DFT results

| crystal | system | functional | remark | lg(k/s⁻¹) for the reaction starting from the adsorbed state, 250 °C |
|---|---|---|---|---|
| hydroxylated m-HfO2(-111) (2.3 terminal OH/nm², 2.3 bridging OH/nm²) | reaction Hf(NMe2)4 → Hf(NMe2)3* + NMe2* (Hf(NMe2)4 = tetrakis(dimethylamido)hafnium) at a full inhibitor layer of aniline (bound by aniline + OH* → C6H6N* + H2O; 4.6 per nm²), 1.31 nm² cell, gas at 10 Pa | transition-state theory on optB88-vdW//r2SCAN+rVV10 | not checked against measurements; from a constrained structure, not a true saddle; the inhibitors move aside, over an unknown barrier; with estimated vibrations | -112.5 |
| clean (001) surface of C54-type TiSi2 | reaction Hf(NMe2)4 → C8H23HfN4* + H* (by C-H scission; Hf(NMe2)4 = tetrakis(dimethylamido)hafnium) at a full inhibitor layer of butylphosphonic acid (bound by BuPO3H2 → PC4H10O3* + H*; 3.8 per nm²), 1.57 nm² cell, gas at 10 Pa | transition-state theory on r2SCAN+rVV10 | not checked against measurements; an unconfirmed saddle; the slab has a lower form; with estimated vibrations | -4.5 |
| hydroxylated wurtzite ZnO(0001), with 5.6 bridging OH per nm² | reaction [C4H9S]* + Ru(EtCp)2 → EtCp* + [C4H9S]Ru(EtCp) (Ru(EtCp)2 = bis(ethylcyclopentadienyl)ruthenium) at a full inhibitor layer of butanethiol (bound by BuSH + OH* → C4H9S* + H2O; 5.5 per nm²), less one molecule per cell,, 1.44 nm² cell, gas at 10 Pa | transition-state theory on rev-vdW-DF2//r2SCAN+rVV10 | not checked against measurements; from a constrained structure, not a true saddle; the polar slab has an unscreened field; with estimated vibrations | -41.6 |
| TiN(100) (clean surface) | reaction RuO4 → RuO3* + O* at a full inhibitor layer of butyltrihydroxysilane (bound by Si(nBu)(OH)3 → SiC4H11O3* + ½ H2; 5.6 per nm²), 1.78 nm² cell, gas at 10 Pa | transition-state theory on optB88-vdW//r2SCAN+rVV10 | not checked against measurements; from a constrained structure, not a true saddle; with estimated vibrations | -24.4 |
| amorphous MoO3 with an OH density of 4.1 nm⁻², as a model of native Mo oxide | reaction Ru(tmm)(CO)3 → Ru(tmm)(CO)2* + CO (Ru(tmm)(CO)3 = tricarbonyl(trimethylenemethane)ruthenium) at a full inhibitor layer of (dimethylamino)trimethylsilane (bound by SiMe3(NMe2) + H* → SiC3H9* + C2H7N; 2.7 per nm²), less one molecule per cell,, 1.46 nm² cell, gas at 10 Pa | transition-state theory on optB88-vdW//r2SCAN+rVV10 | not checked against measurements; a structure isn't fully relaxed; from a constrained structure, not a true saddle; one patch of a glass that a learned potential made; with estimated vibrations | -3.9 |
| bare (0001) face of ruthenium | reaction CCTBA → C12H9Co2O6* + H* (by C-H scission; CCTBA = dicobalt hexacarbonyl tert-butylacetylene) at a full inhibitor layer of butanethiol (bound by BuSH → C4H9S* + ½ H2; 5.7 per nm²), 1.57 nm² cell, gas at 10 Pa | transition-state theory on rev-vdW-DF2//r2SCAN+rVV10 | not checked against measurements; a surface atom is drawn up, over an unknown barrier; from a constrained structure, not a true saddle; with estimated vibrations | -52.2 |
| bare (111) face of platinum | reaction [C5H4N]* + Hf(NMe2)4 → NMe2* + [C5H4N]Hf(NMe2)3* (Hf(NMe2)4 = tetrakis(dimethylamido)hafnium) at a full inhibitor layer of pyridine (bound by pyridine → C5H4N* + ½ H2; 4.2 per nm²), 1.67 nm² cell, gas at 10 Pa | transition-state theory on optB88-vdW//r2SCAN+rVV10 | not checked against measurements; from a constrained structure, not a true saddle; with estimated vibrations | -27.1 |
| (2×1)-reconstructed Si0.5Ge0.5(100) with each dimer atom capped by one H | reaction Si-H* + Hf(NEtMe)4 → Si-Hf(NEtMe)3* + HNEtMe (Hf(NEtMe)4 = tetrakis(ethylmethylamido)hafnium), 1.22 nm² cell, gas at 10 Pa | transition-state theory on HSE06-D3(BJ)//r2SCAN+rVV10 | r2SCAN+rVV10 missed its lab check on sticking probabilities; crowded by its periodic images; one random arrangement of the alloy; with estimated vibrations | 6.5 |
| bare Cu(100) | reaction Hf(NMe2)4 → Hf(NMe2)3* + NMe2* (Hf(NMe2)4 = tetrakis(dimethylamido)hafnium) at a full inhibitor layer of aniline (bound by aniline → C6H6N* + ½ H2; 3.9 per nm²), less one molecule per cell,, 1.01 nm² cell, gas at 10 Pa | transition-state theory on optB88-vdW//r2SCAN+rVV10 | not checked against measurements; with estimated vibrations | -3.4 |
| Ge(100)-(2×1):H with one H per dimer atom | reaction Ge-H* + MoOCl4 → Ge-(MoOCl4·H)*, 1.28 nm² cell, gas at 10 Pa | transition-state theory on HSE06-D3(BJ)//r2SCAN+rVV10 | r2SCAN+rVV10 missed its lab check on sticking probabilities; a higher saddle may lie on the way; an electron probably moves on adsorption; its electronic state is in doubt; with estimated vibrations | 1.5 |
| bare Co(0001) | reaction CoCp(CO)2 → Co(CO)2* + C5H5* (CoCp(CO)2 = dicarbonyl(cyclopentadienyl)cobalt), 0.84 nm² cell, gas at 10 Pa | transition-state theory on optB88-vdW//r2SCAN+rVV10 | r2SCAN+rVV10 missed its lab check on sticking probabilities; a higher saddle may lie on the way; a lower path may exist; a structure isn't fully relaxed; an unconfirmed saddle; other bonds change too; with estimated vibrations | 9.8 |
| hydroxylated (0001) surface of hexagonal La2O3 with 10.0 OH groups per nm² | reaction Ru(tmm)(CO)3 → Ru(tmm)(CO)2* + CO (Ru(tmm)(CO)3 = tricarbonyl(trimethylenemethane)ruthenium) at a full inhibitor layer of butanethiol (bound by BuSH + OH* → C4H9S* + H2O; 5.8 per nm²), less one molecule per cell,, 1.20 nm² cell, gas at 10 Pa | transition-state theory on ωB97M-V//r2SCAN+rVV10 | not checked against measurements; from a constrained structure, not a true saddle; the slab has a lower form; the surface has many forms, and lower ones may exist; with estimated vibrations | -25.9 |
| amorphous SiO2 after drying, with exposed, strained Si and a free OH coverage of 1.4 per nm² | reaction [C6H5N]H* + Ru(EtCp)2 → [C6H5N]Ru(EtCp)* + EtCpH (Ru(EtCp)2 = bis(ethylcyclopentadienyl)ruthenium) at a full inhibitor layer of aniline (bound by aniline → C6H6N* + H*; 1.4 per nm²), less one molecule per cell,, 1.45 nm² cell, gas at 10 Pa | transition-state theory on HSE06-D3(BJ)//r2SCAN+rVV10 | not checked against measurements; crowded by its periodic images; one patch of a glass that a learned potential made; the slab has a lower form; with estimated vibrations | -19.5 |
| a-Si2N2O with NH2, OH and NH surface densities of 1.7, 3.4 and 3.4 nm⁻² | reaction O-H* + MoOCl4 → O-MoCl4(OH)*, 1.18 nm² cell, gas at 10 Pa | transition-state theory on optB88-vdW//r2SCAN+rVV10 | r2SCAN+rVV10 missed its lab check on sticking probabilities; a lower path may exist; its edge-sharing tetrahedra may be unusually reactive; one patch of a glass that a learned potential made; the slab has a lower form; with estimated vibrations | 2.1 |
| Co native oxide surface model: wurtzite CoO(0001), 5.7 OH/nm², all bridging | reaction Ru(tmm)(CO)3 → C7H5O3Ru* + H* (by C-H scission, and then H2O leaves to the gas; Ru(tmm)(CO)3 = tricarbonyl(trimethylenemethane)ruthenium) at a full inhibitor layer of butylphosphonic acid (bound by BuPO3H2 → PC4H10O3* + H*; 2.8 per nm²), 1.40 nm² cell, gas at 10 Pa | transition-state theory on optB88-vdW//r2SCAN+rVV10 | not checked against measurements; from a constrained structure, not a true saddle; the highest top is that of the by-product's leaving; this method nearly closes the oxide's gap; with estimated vibrations | -14.9 |
| Si(100)-2×1 fully covered by H–Si–Si–NH2 dimers with the same orientation along the row | reaction Ru(tmm)(CO)3 → Ru(tmm)(CO)2* + CO (Ru(tmm)(CO)3 = tricarbonyl(trimethylenemethane)ruthenium) at a full inhibitor layer of butanethiol (bound by BuSH + NH2* → C4H9S* + NH3; 3.4 per nm²), less one molecule per cell,, 1.18 nm² cell, gas at 10 Pa | transition-state theory on optB88-vdW//r2SCAN+rVV10 | not checked against measurements; an unconfirmed saddle; with estimated vibrations | -3.3 |